Computed values

crystal	symmetry	case	method	remark	result
aluminum nitride	P63mc, no. 186	Sc substituting for Al at a c-type threading screw dislocation (TSD), pure screw, b = [0001] along its own line, minimum-energy core found, single defect in a cell 10.0 Å long along the line	HSE06 on r2SCAN geometries	not checked against measurements	equilibrium charge state q at the dislocation core for E_F = E_VBM + E_g/2 0.00 e; ground-state charge of the defect in bulk material away from the dislocation, E_F at the middle of the band gap 0.00 e; Fermi level above the bulk VBM at which the defect at the core changes between charge states 0 and -1 3.63 eV; Fermi level above the bulk VBM at which the defect at the core changes between charge states -1 and -2 3.86 eV
silicon	Fd-3m, no. 227	Pb substituting for Si at the 90° Shockley partial, Burgers vector 1/6⟨112⟩, line along ⟨110⟩, glide plane (111), core structure: glide set, with the single-period reconstruction, one defect per 15.4 Å of line	HSE06 on r2SCAN geometries	not checked against measurements	equilibrium charge state q at the dislocation core for E_F = E_VBM + E_g/2 0.00 e; ground-state charge of the defect in bulk material away from the dislocation, E_F at the middle of the band gap 0.00 e